At the r2SCAN meta-GGA level, the (10-11) facet of Sn<sub>4</sub>As<sub>3</sub> (R-3m) (7.0 Å thin film) shows a WF of 4.45 eV.
At the DFT (PBEsol) level, the (001) facet of Al<sub>2</sub>Cu<sub>3</sub> (C2/m) (10.3 Å thin film) shows a WF of 4.49 eV.